Calculated properties

With r²SCAN+rVV10, we obtain for an antiparallel bilayer of CdI2-type ZnBr2 on GaSe in AbbA BaC stacking (stacking notation starts at the bottom, capitals mark anions, common in-plane lattice imposed on the layers) (remark: not checked against measurements; rough, as the fitted sliding curve is poor) a wavenumber of the rigid-layer shear mode of 12.9 1/cm.

With HSE06 on r²SCAN geometries, we obtain for an O atom (bonded to 3 In and 1 Zn at 2.07 to 2.21 Å) in amorphous InGaZnO_x (In/Ga/Zn molar ratio 3/1/1) (defect-free, melt-quenched sample 7) (remark: such values missed their lab check; a learned potential made the glass) a ¹⁷O quadrupolar coupling constant C_Q of -3.26 MHz.

With HSE06 on r²SCAN geometries, we obtain for GaAlAs2 (space group P-4m2) with 12.5% of the Al atoms replaced by Cd (1.4×10²¹ cm⁻³) (chemically ordered alloy, periodic neutral impurities, r2SCAN lattice of the undoped host, spin-orbit coupling neglected) (remark: not checked against measurements) an EV − EF (undoped host with the same number of holes in jellium) of 0.297 eV.

With binary-encounter-Bethe (BEB) theory on Hartree-Fock orbitals with an ωB97M-V threshold, we obtain for gaseous SeH (name: selenium monohydride) (remark: this method missed its lab check) a peak electron-impact TICS of 4.71 Å².

With RPBE//rev-vdW-DF2, we obtain for the reaction TiF4(g) + 7/2 SiCl4(g) + 15/2 H2(g) → TiSi2(s) + SiHF3(g) + 1/2 SiF2(g) + 14 HCl(g) (remark: this method missed its lab check, putting depositions too far uphill) a reaction energy without zero-point or thermal corrections of 9.78 eV, a thermodynamic driving force as ΔG of reaction at 200 °C, each gas at 1 bar of 6.96 eV, a thermodynamic driving force as ΔG of reaction at 300 °C, each gas at 1 bar of 6.36 eV and a thermodynamic driving force as ΔG of reaction at 400 °C, each gas at 1 bar of 5.77 eV.

Calculations on CH2CH2OH adsorbed on the MeCp-precovered Ir(111) surface (1.9 MeCp/nm²) (simulation cell of 1.61 nm² in the surface plane) with rev-vdW-DF2 yield a net QTAIM charge on the adsorbate of -0.15 e, a ΔWF on adsorption of -0.26 eV and a highest harmonic vibrational frequency of the adsorbate of 3424 1/cm.

Calculations on the surface reaction MoO2I2_ads → MoO2I_ads + I_ads on Mo(110) with 10.7 × 10¹⁴ cm⁻² of preadsorbed CO (simulation cell of 1.12 nm² in the surface plane) with harmonic transition-state theory on RPBE//rev-vdW-DF2 (remark: the layer rearranges into a higher form than its reference, and a lower one may exist; the barrier may be too high, as the path starts above the reactants' lowest state; the saddle has no imaginary mode on a rigid slab; may be too fast, as any rise to the separated fragments isn't counted; the reactant is unbound in this method, so this means little) yield a 200 °C forward rate constant, log10(k/s⁻¹) of -1.0, a 300 °C forward rate constant, log10(k/s⁻¹) of 1.3 and a 400 °C forward rate constant, log10(k/s⁻¹) of 3.0.

Calculations on the reaction Ti-O + NH3 → Ti-NH2 + H-O of one molecule with one Ti-O bond in amorphous SrTiO3 (at one 1.83 Å bond picked as typical, with the attacked Ti bonded to 5 O, and the leaving O to 2 Ti and 2 Sr at angles of 90°, 94° and 129° to the bond) with r²SCAN+rVV10 (remark: this method missed its lab check on reaction energies; a learned potential made the glass; other bonds change too; the search is unsure in glasses with a metal; the attacked bond doesn't fully break) yield a net reaction energy E_rxn (reference: molecule in vacuum and empty glass matrix, negative values favorable) of 1.02 eV.

Calculations on a Mo atom (bonded to 2 O and 2 Cl, and to O of the surface) of intact adsorbed MoO2Cl2 on AlN(0001) surface with 3/4 of the topmost Al atoms terminated by OH and the remaining 1/4 by H2O (adsorbed at an areal density of 1.00/nm²) with r²SCAN ΔSCF on r²SCAN+rVV10 geometries (remark: its lab check passed, but had no case like this; the slab has an unscreened polarization field; the surface is metastable, as it has a lower form; the slab's own field lowers the top's lines by roughly 0.55 eV against the substrate's; its calibration, in a metal, may not carry over; less sure, as electrons probably drifted into a level that the hole pulls down; functionals disagree widely; less sure for a transition metal in a compound) yield a Mo 3d5/2 core ionization energy (relative to the vacuum level of the surface with no adsorbate, calibrated using one experimental peak) of 237.76 eV.

Calculations on (001)-oriented polar orthorhombic Hf0.5Zr0.5O2 (space group Pca2_1) between short-circuited titanium-terminated TiN(111) electrodes (8 cation layers thick, ordered alloy, rock-salt TiN strained to match the film, abrupt interfaces, single domain, polarization referenced to cubic fluorite, 1/2 extra F per outermost cation at the top interface, polarization pointing away from that interface) with PBEsol with a finer k-mesh on r²SCAN+rVV10 geometries (remark: the same calculation in HSE06 missed its lab check) yield an EC − EF at the interface that the polarisation points away from of 0.55 eV and an electron barrier height for polarization directed toward the interface of 0.32 eV.

Calculations on a lone Bi ad-atom on Pd(100) with r²SCAN+rVV10 (remark: this method missed its lab check on metal adatoms; the slab's magnetism may be an artefact) yield an adsorption energy relative to the free atom (negative = bound) of -4.820 eV.

With HSE06//r²SCAN+rVV10, we obtain for initially bare bixbyite Y2O3(111) after replacing 3.1 O per nm² with S (lateral cell area of 1.94 nm²) a vacuum potential energy step change from the unmodified surface, relative to the deep-slab potential of 1.89 eV.